| Crystal | Space group | Functional | Calculated band gap E<sub>g</sub> [eV] |
|---|---|---|---|
| Hf<sub>7</sub>Cd<sub>2</sub>O<sub>16</sub> | R-3 | hybrid DFT (HSE06) | 4.33 |